First-principles data

According to DFT (PBEsol), Ag3In2 in P-3m1 has a bulk elastic modulus of 81 GPa. According to PET-OMat-S (machine-learned potential), Ga1 I4 In2 Li1 in #10 has a bulk elastic modulus of 15 GPa. At the PET-OMat-S (machine-learned potential) level, Fe6 Ni7 Pt1 in #123 shows a bulk elastic modulus of 184 GPa. According to r²SCAN+D3(BJ), Mg1 O2 Sn1 in #107 has a bulk elastic modulus of 75 GPa. At the HSE06 hybrid DFT level, Bi1 Nb2 Ni1 in #11 shows a bulk elastic modulus of 150 GPa. At the SevenNet-0 (machine-learned potential) level, Cd5S4Te in I-4 shows a bulk elastic modulus of 45 GPa. At the r2SCAN meta-GGA level, Hg1 Pb2 S2 Te1 in #8 shows a bulk elastic modulus of 24 GPa. At the SevenNet-l3i5 (machine-learned potential) level, Ge2 Ni1 V2 in #12 shows a bulk elastic modulus of 148 GPa. According to MACE-MPA-0 (machine-learned potential), CoAl2 in I4/mmm has a bulk elastic modulus of 156 GPa. At the HSE06+D3 level, C7H5P in #7 (at the lattice parameters of C7H5As) shows a bulk elastic modulus of 5 GPa. Measurements on Al (Fm-3m) find a bulk modulus of 75 GPa (293 K). According to r2SCAN meta-GGA, Al in R-3m has a bulk elastic modulus of 90 GPa. At the r2SCAN meta-GGA level, Mn1 Pd1 in #123 shows a bulk elastic modulus of 138 GPa.